{"formula": "BaRhIrGa2", "sg": "I-4m2", "xc": "r²SCAN", "ρ_ph(300 K) in the ab plane [micro-ohm cm]": 28.60, "c-axis ρ_e-ph at 300 K [micro-ohm cm]": 48.34, "electron-phonon coupling constant λ": 0.153, "electronic MFP λ_e (T = 300 K) [nm]": 19.20}
{"formula": "Lu2ZrN3", "sg": "P-3m1", "xc": "HSE", "near-Fermi-level density of states (DOS, window half-width ≈ 0.4 eV) [states/eV per atom]": 0.147}